DFT-HSE06 predicts that yttrium gallium oxide (Y₃GaO₆) [Cmc2₁] has an electronic part of the relative permittivity (εel) of 3.65, a refractive index of 1.91, an optical birefringence of 0.036, a reflectivity below the band gap of 0.098 and an electronic polarizability αe of 14.9 Å³ per formula unit.